Calculated properties

NaBa$_{3}$OsO$_{6}$ (space group R$\bar{3}$c, no. 167) by HSE06 → calculated least direct gap 2.79 eV
CuPtF$_{6}$ (space group P$\bar{1}$, no. 2) by r²SCAN → site moments (Cu) 0.77 μB